Simulation summary

a-SiO₂ with OH coverage of 4.1 nm⁻², O atom (bonded to C and Ti, and to Si of the surface) of intact adsorbed Ti(OMe)4, adsorbate coverage of 0.69 per nm² by r2SCAN on r2SCAN+rVV10 geometries (remark: one small patch, and a learned potential made the glass; the surface is metastable, as it has a lower form) => ground-state partial charge on O from Bader analysis -1.36 e, O Bader charge (core-hole state, incl. hole charge) -0.79 e, increase in the adsorbate's Bader electron population with the core hole (an overestimate of the charge transfer) 0.14